DFT results

HISS run on Fe4CoAl2 [R-3m], (0001) surface, 5.8 Å film finished: electronic density of states near the Fermi level (within about 0.2 eV) = 0.239 states/eV per atom, electron spin polarization in an energy window around EF = 67.09 %, largest local spin magnetic moment μ_spin = 3.290 Bohr magnetons
mBEEF run on YNiCu, (110) film, about 9 Å thick, orientation given in the ordered crystal's axes, with gold in place of the outermost copper finished: electronic density of states near the Fermi level (within about 0.2 eV) = 0.607 states/eV per atom
GGA-PBEsol run on V6Mo [C2/m], (100) surface, 8.9 Å film finished: electronic density of states near the Fermi level (within about 0.2 eV) = 1.402 states/eV per atom
r2SCAN+SOC run on Sc2Se [P63/mmc, #194] finished: electronic density of states near the Fermi level (within about 0.2 eV) = 1.732 states/eV per atom
GGA-PBEsol run on ordered Hf0.5Zr0.5Si(110) [P4/mmm, #123], film thickness 5.3 Å (remark: doubtful) finished: electronic density of states near the Fermi level (within about 0.2 eV) = 0.434 states/eV per atom
LDA run on HfTaSi(100) [P4/nmm, #129], film thickness 5.7 Å finished: electronic density of states near the Fermi level (within about 0.2 eV) = 1.060 states/eV per atom
r2SCAN+D4+SOC run on CuBi [Pmma, #51] finished: electronic density of states near the Fermi level (within about 0.2 eV) = 0.248 states/eV per atom
r2SCAN+rVV10 run on CoSn2(101) [I4/mcm, #140], film thickness 10.2 Å finished: electronic density of states near the Fermi level (within about 0.2 eV) = 0.670 states/eV per atom
HSE run on BaY2Ag3(110) [P4/mmm, #123], film thickness 10.5 Å finished: electronic density of states near the Fermi level (within about 0.2 eV) = 0.667 states/eV per atom
GGA-PBEsol run on PtNiO2(11-20) [R-3m, #166], film thickness 4.3 Å (remark: not the ground state) finished: electronic density of states near the Fermi level (within about 0.2 eV) = 0.657 states/eV per atom, electron spin polarization in an energy window around EF = 1.30 %, largest local spin magnetic moment μ_spin = 0.839 Bohr magnetons
r2SCAN+rVV10 run on WFePt2 [P4/mmm], (110) surface, 3.8 Å film finished: electronic density of states near the Fermi level (within about 0.2 eV) = 0.693 states/eV per atom, largest local spin magnetic moment μ_spin = 3.358 Bohr magnetons
GGA-PBEsol run on Pt4Cu [I4/m], (110) surface, 12.9 Å film finished: electronic density of states near the Fermi level (within about 0.2 eV) = 1.371 states/eV per atom
WC run on Mg4ZnGa, (110) film, thickness ≈ 12 Å, Al substituted for the outermost Ga finished: electronic density of states near the Fermi level (within about 0.2 eV) = 0.468 states/eV per atom
GGA-PBEsol run on MgZr2Au3, (101) film, approximately 12 Å in thickness, {301}-oriented in the parent tetragonal frame, copper in place of the outermost gold finished: electronic density of states near the Fermi level (within about 0.2 eV) = 0.811 states/eV per atom
HISS run on ScCuIn [P-62m], (10-10) surface, 12.7 Å film finished: electronic density of states near the Fermi level (within about 0.2 eV) = 0.385 states/eV per atom
r²SCAN run on Y3Rh2Au3, (10-10) film, about 12 Å thick, orientation given in the ordered crystal's axes, with palladium in place of the outermost rhodium (remark: doubtful) finished: electronic density of states near the Fermi level (within about 0.2 eV) = 0.574 states/eV per atom